Computed values

According to r2SCAN+rVV10, Im-3m Ta(100) on Pnma SrY2O4(001) (remark: this method failed a lab check: work of separation) has a work of separation of 2.04 J/m^2.